DFT results

r2SCAN+rVV10 predicts that the reaction Hf(NMe2)4 → C8H23HfN4* + H* (by C-H scission; Hf(NMe2)4 = tetrakis(dimethylamido)hafnium) at a full inhibitor layer of CF3COOH (bound by CF3COOH → C2O2F3* + ½ H2; 6.1 per nm²), less one molecule per cell, on Cu (111), bare (1.48 nm² cell) has a reacting C-H distance at the transition state of 1.66 Å, a reacting H-Cu distance at the transition state of 1.64 Å and a reacting C-Cu distance at the transition state of 3.04 Å.
r2SCAN+rVV10 predicts that the reaction Mo(C6H6)2 → C12H11Mo* + H* (by C-H scission, on the surface's metal atoms) at a full inhibitor layer of bis(dimethylamino)dimethylsilane (bound by SiMe2(NMe2)2 → SiC4H12N* + C2H6N*; 1.1 per nm²), less one molecule per cell, on TiN(100) (clean surface) (1.78 nm² cell) (remark: its electronic state is in doubt) has a reacting C-H distance at the transition state of 1.71 Å, a reacting H-Ti distance at the transition state of 1.75 Å and a reacting C-Ti distance at the transition state of 2.18 Å.
r2SCAN+rVV10 predicts that the reaction Ru(EtCp)2 → C14H17Ru* + H* (by C-H scission; Ru(EtCp)2 = bis(ethylcyclopentadienyl)ruthenium) at a full inhibitor layer of 3-hexyne (bound by hexyne → C6H9* + ½ H2; 3.2 per nm²), less one molecule per cell, on bare Ru(0001) (1.57 nm² cell) has a reacting C-H distance at the transition state of 1.55 Å, a reacting H-Ru distance at the transition state of 1.71 Å and a reacting C-Ru distance at the transition state of 2.29 Å.
r2SCAN+rVV10 predicts that the reaction Hf(NMe2)4 → C8H23HfN4* + H* (by C-H scission; Hf(NMe2)4 = tetrakis(dimethylamido)hafnium) at a full inhibitor layer of aniline (bound by aniline → C6H6N* + ½ H2; 2.0 per nm²), less one molecule per cell, on W (110), bare (1.48 nm² cell) (remark: an unconfirmed saddle) has a reacting C-H distance at the transition state of 1.49 Å, a reacting H-W distance at the transition state of 1.84 Å and a reacting C-W distance at the transition state of 2.37 Å.
r2SCAN+rVV10 predicts that the reaction Mo(NMe2)4 → C8H23MoN4* + H* (by C-H scission; Mo(NMe2)4 = tetrakis(dimethylamido)molybdenum) at a full inhibitor layer of aniline (bound by aniline → C6H6N* + ½ H2; 2.6 per nm²), less one molecule per cell, on Mo (110), bare (1.54 nm² cell) has a reacting C-H distance at the transition state of 1.52 Å, a reacting H-Mo distance at the transition state of 1.85 Å and a reacting C-Mo distance at the transition state of 2.45 Å.
r2SCAN+rVV10 predicts that the reaction Ru(tmm)(CO)3 → C7H5O3Ru* + H* (by C-H scission; Ru(tmm)(CO)3 = tricarbonyl(trimethylenemethane)ruthenium) at a full inhibitor layer of acetic acid (bound by AcOH → C2H3O2* + ½ H2; 6.8 per nm²) on Co (0001), bare (1.47 nm² cell) (remark: an unconfirmed saddle; the inhibitors move aside, over an unknown barrier) has a reacting C-H distance at the transition state of 1.78 Å, a reacting H-Co distance at the transition state of 1.57 Å and a reacting C-Co distance at the transition state of 1.97 Å.